Simulation summary

Task: estimate the DD-RSH-CAM result for Sc at the Ca position in CaF2 [Fm-3m, #225].
Answer: Sc–F nearest-neighbour bond length for charge +1 2.15 Å, off-center distance of the Sc dopant, charge state +1 0.01 Å, Sc–F nearest-neighbour bond length for charge 0 2.32 Å, off-center distance of the Sc dopant, charge state 0 0.00 Å, Sc–F nearest-neighbour bond length for charge -2 2.32 Å and off-center distance of the Sc dopant, charge state -2 0.16 Å